First-principles data

We ran r2SCAN on K2NaSbSeS3 (P21) and found that its electronic contribution to the dielectric constant is 4.12.
When B22P3S4 (P-3m1) is calculated with r2SCAN, the electronic contribution to the dielectric constant is 6.24, the lowest zone-centre optical mode frequency is 77 1/cm and the ω_max(Γ) with LO–TO splitting is 1082 1/cm.
We ran HSE06 on MoO2 (P31m) and found that its electronic contribution to the dielectric constant is 5.36, its lowest zone-centre optical mode frequency is 158 1/cm and its ω_max(Γ) with LO–TO splitting is 802 1/cm.
When rock-salt gallium nitride (No. 225) is calculated with r²SCANh, the electronic contribution to the dielectric constant is 6.86, the lowest zone-centre optical mode frequency is 262 1/cm and the ω_max(Γ) with LO–TO splitting is 696 1/cm. Measurements on GaN (hexagonal, P63mc) find an electronic permittivity of 5.35 (298 K).
We ran r²SCAN0 on Hg6Ca5O11 (No. 63) and found that its electronic contribution to the dielectric constant is 3.01, its lowest zone-centre optical mode frequency is -26 1/cm and its ω_max(Γ) with LO–TO splitting is 777 1/cm.
When CsReO4 (Pnma) is calculated with PBE0, the electronic contribution to the dielectric constant is 2.33, the lowest zone-centre optical mode frequency is -10 1/cm and the ω_max(Γ) with LO–TO splitting is 1032 1/cm.
We ran r2SCAN on SrMgZnN2 (P3m1) and found that its electronic contribution to the dielectric constant is 6.32, its lowest zone-centre optical mode frequency is 131 1/cm and its ω_max(Γ) with LO–TO splitting is 569 1/cm.
When cubic strontium titanate is calculated with r²SCANh, the electronic contribution to the dielectric constant is 5.23, the lowest zone-centre optical mode frequency is -85 1/cm and the ω_max(Γ) with LO–TO splitting is 788 1/cm. Measurements on it find an electronic permittivity of 6.2 (square of refractive index).
We ran r²SCANh on ScGa7P8 (F-43m) and found that its electronic contribution to the dielectric constant is 9.02, its lowest zone-centre optical mode frequency is 72 1/cm and its ω_max(Γ) with LO–TO splitting is 416 1/cm.
When Sb3O6B (No. 2) is calculated with HSE06, the electronic contribution to the dielectric constant is 2.94, the lowest zone-centre optical mode frequency is 13 1/cm and the ω_max(Γ) with LO–TO splitting is 1387 1/cm.
When ScAsO4 (scandium arsenate) (No. 63) is calculated with r2SCAN, the electronic contribution to the dielectric constant is 3.46, the lowest zone-centre optical mode frequency is 127 1/cm and the ω_max(Γ) with LO–TO splitting is 977 1/cm.
We ran r²SCAN0 on HfRb2O3 (No. 63) and found that its electronic contribution to the dielectric constant is 2.80, its lowest zone-centre optical mode frequency is 15 1/cm and its ω_max(Γ) with LO–TO splitting is 769 1/cm.